Q: What does r2SCAN+rVV10 give for a neutral Pt vacancy (V_Pt) (next to 6 Se) in Pt3TeSe5 (space group Cm) (27-atom cell)?
A: The DOS near E_F (about ±0.4 eV) is 0.282 states/eV per atom.

Q: What does r2SCAN+rVV10 give for ordered Ta0.5Nb0.5Co3 (space group Fm-3m)?
A: The DOS near E_F (about ±0.4 eV) is 0.837 states/eV per atom.

Task: estimate the r2SCAN result for an O substitutional on N (O_N) (next to 6 Zr) in NbZr4N5 (space group C2/m) (6.67% O) (remark: doubtful: the cells may differ in a second way, such as a distortion that only some of them made, so their differences needn't come from the stated change).
Answer: DOS near E_F (about ±0.4 eV) 0.311 states/eV per atom

Q: What does PBEsol give for a neutral Zr vacancy in Zr2AlC MAX phase (space group P63/mmc) (32-atom cell)?
A: The DOS near E_F (about ±0.4 eV) is 0.534 states/eV per atom.

Q: What does r2SCAN give for a Cd substitutional on Au (Cd_Au) in SnAuY (space group P63mc) (8.33% Cd)?
A: The DOS near E_F (about ±0.4 eV) is 0.251 states/eV per atom.

Q: What does LDA give for ordered Rb0.5Na0.5 (space group Pm-3m)?
A: The DOS near E_F (about ±0.4 eV) is 0.628 states/eV per atom.

Q: What does LDA give for Heusler Pd2LiGe (space group Fm-3m)?
A: The DOS near E_F (about ±0.4 eV) is 0.449 states/eV per atom.

Q: What does r2SCAN give for a B substitutional on C (B_C) in ZrHfCN (space group R3m) (1 in 7)?
A: The DOS near E_F (about ±0.4 eV) is 0.225 states/eV per atom.

Q: What does PBEsol give for Ta substituting for Zr in ZrTiSi2 (space group P21/m) (12.5% Ta)?
A: The DOS near E_F (about ±0.4 eV) is 0.359 states/eV per atom.

Q: What does LDA give for a Cd substitutional on Mg (Cd_Mg) (site 3 of 3) in Mg7Li (space group P-6m2) (under +0.5% of biaxial strain in the (0001) plane, 1 in 21)?
A: The DOS near E_F (about ±0.4 eV) is 0.381 states/eV per atom.

Task: estimate the PBEsol result for Ru2Ti4C3N3 (space group Pm) (remark: doubtful).
Answer: DOS near E_F (about ±0.4 eV) 0.357 states/eV per atom

Task: estimate the LDA result for Bi substituting for Si in CoNi3Si8 (space group Pm-3m) (1 in 16).
Answer: DOS near E_F (about ±0.4 eV) 0.289 states/eV per atom

Q: What does rev-vdW-DF2 give for Ge7C (space group P3m1)?
A: The DOS near E_F (about ±0.4 eV) is 0.135 states/eV per atom.

Q: What does PBE give for a neutral Al vacancy in HfNbAlC (space group P-3m1) (32-atom cell)?
A: The DOS near E_F (about ±0.4 eV) is 0.455 states/eV per atom.

Task: estimate the r2SCAN result for MgAl2 (space group Cmmm).
Answer: DOS near E_F (about ±0.4 eV) 0.387 states/eV per atom

Q: What does optB88-vdW give for an As substitutional on Si (As_Si) (next to 6 Li, 1 Si and 3 Zn) in ZnLi2Si3 (space group Cm) (1 in 12)?
A: The DOS near E_F (about ±0.4 eV) is 0.194 states/eV per atom.

Task: estimate the PBEsol result for a neutral Li-on-As antisite in LiMnAs (space group P4/nmm) (24-atom cell) (remark: doubtful).
Answer: DOS near E_F (about ±0.4 eV) 0.346 states/eV per atom

Q: What does r2SCAN give for Pt substituting for Ni (site 2 of 3) in Ni3CuAl4 (space group P4/mmm) (1 in 12)?
A: The DOS near E_F (about ±0.4 eV) is 0.307 states/eV per atom.

Task: estimate the PBE result for the (010) surface of AlAu (space group P21/m) (5.2 Å film).
Answer: DOS near E_F (about ±0.4 eV) 0.319 states/eV per atom

Q: What does PBE give for a neutral Ta-on-Nb antisite (next to 2 As and 4 P) in TaNb3AsP3 (space group Pmm2) (32-atom cell)?
A: The DOS near E_F (about ±0.4 eV) is 0.250 states/eV per atom.

Task: estimate the PBEsol result for a Sc substitutional on Hf (Sc_Hf) (site 2 of 3) in ZrHf6C7 (space group R-3m) (16.7% Sc).
Answer: DOS near E_F (about ±0.4 eV) 0.226 states/eV per atom

Q: What does GFN1-xTB (tight binding) give for WSi3C4 (space group P3m1)?
A: The DOS near E_F (about ±0.4 eV) is 0.216 states/eV per atom.

Task: estimate the r2SCAN result for ordered LuAl0.5Ga0.5B4 (space group Amm2).
Answer: DOS near E_F (about ±0.4 eV) 0.121 states/eV per atom

Q: What does LDA give for ordered Si0.5Ge0.5 (space group Iba2)?
A: The DOS near E_F (about ±0.4 eV) is 0.157 states/eV per atom.